{"compound": "antiferrodistortive strontium titanium oxide", "system": "Rh_Ti center, charge 0, spin 1/2, about C1 symmetry, nucleus: Ti with 6 O at 1.87 to 2.04 Å, 3.95 Å from the atom with the most spin", "method": "HSE", "remark": "some of the distortion may be the host's own", "net spin on the atom (in its Voronoi cell) [electrons]": -0.003, "net p spin on the atom (in its PAW sphere) [electrons]": -0.001, "net d spin on the atom (in its PAW sphere) [electrons]": -0.003}